{"formula": "MgFe2F7", "sg": "P1", "xc": "r²SCAN+U", "enthalpy of formation [eV atom⁻¹]": -2.92}
{"formula": "FeNbI6", "sg": "C2", "xc": "r²SCAN+U", "enthalpy of formation [eV atom⁻¹]": -0.52}
{"formula": "triclinic BiUTaO6 (bismuth uranium tantalum oxide)", "sg": "No. 2", "xc": "DFT (r2SCAN)", "enthalpy of formation [eV atom⁻¹]": -2.79}
{"formula": "C15 CaNi2", "sg": "No. 227", "xc": "DFT-PBE", "enthalpy of formation [eV atom⁻¹]": -0.19}
{"formula": "orthorhombic CrSi2O5", "sg": "No. 51", "xc": "r²SCAN+U", "enthalpy of formation [eV atom⁻¹]": -2.78}
{"formula": "LiMgPdSn-type CrFeCoAl", "xc": "DFT (r2SCAN)", "enthalpy of formation [eV atom⁻¹]": -0.11}
{"formula": "LiTlMoO4", "sg": "P63", "xc": "DFT (r2SCAN)", "enthalpy of formation [eV atom⁻¹]": -2.01}
{"formula": "K5Co2Fe3O10", "sg": "P4", "xc": "r²SCAN+U", "enthalpy of formation [eV atom⁻¹]": -1.59}